Computed values

When AlB2-type USi2(11-20) (8.0 Å slab) is calculated with DFT-LDA, the magnetic moment per atom is 0.5 Bohr magnetons per atom.
When Ge3SSe5 in P31m, trigonal is calculated with PET-MAD-S 1.6+D3(BJ) (machine-learned potential), the c44 is 9.49 GPa, the highest zone-center phonon frequency of the computed cell is 327.1 cm^-1 and the Hill-averaged Poisson ratio is 0.315.
When neutral antisite Ga on the P sublattice (Ga_P) (site 4 of 4) in GaAl6P4As3 in R3m, rhombohedral (42-atom supercell, elemental reference states) is calculated with PBEsol+D3(BJ) (remark: doubtful: it includes the strain energy of another functional's geometry), the formation energy is 3.5 eV.
When a Se atom occupying an O lattice site (Se_O) (4-fold site) in Mg2BiVO6 in Cmcm, orthorhombic (sublattice concentration 1/24) is calculated with optB86b-vdW (remark: doubtful: it includes the strain energy of another functional's geometry), the ΔE_sub is 4.3 eV.
When Pd2AuSn4(110) in C2/m, monoclinic (3.7 Å slab) is calculated with GGA-PBEsol, the E_vac − EF is 4.4 eV.
When the (110) surface of TaPt2 in I4/mmm (4.8 Å film) is calculated with HSE03+SOC, the calculated bandgap energy is 0.0 eV.
We ran HSE06+D3(BJ) on an ultrathin sheet of Hf2VS4Te2 in C2/m, monoclinic (2 monolayers) and found that its spin polarization around the Fermi energy is 45.31 % and its maximum spin magnetic moment on a single atom is 1.777 μB.
When a Pb atom occupying a Sr lattice site (Pb_Sr) in SrGd2O4 in Fd-3m, cubic (sublattice concentration 1/4) is calculated with r²SCAN, the net spin magnetic moment per cell is 56 μB and the maximum spin magnetic moment on a single atom is 6.746 μB.